First-principles data

Calculations on the reaction [C2H3O2]* + Mo(PhEt)2 → [C2H3O2]Mo(PhEt)* + PhEt (Mo(PhEt)2 = bis(ethylbenzene)molybdenum) at a full inhibitor layer of acetic acid (bound by AcOH + OH* → C2H3O2* + H2O; 3.4 per nm²), less one molecule per cell, on amorphous SiO₂ surface bearing 4.1 OH groups per nm² (surface cell area 1.45 nm², p = 10 Pa) with transition-state theory on r²SCAN+rVV10 (remark: not checked against measurements; a structure isn't fully relaxed; from a constrained structure, not a true saddle; one patch of a glass that a learned potential made; the constraint may raise the top; the products lie above the transition state; the separated products may be too high; the slab has a lower form; with estimated vibrations) yield a log10(net TOF / s⁻¹) at 150 °C, without competing reactions of -16.9, a log10(net TOF / s⁻¹) at 250 °C, without competing reactions of -13.4 and a log10(net TOF / s⁻¹) at 350 °C, without competing reactions of -11.1.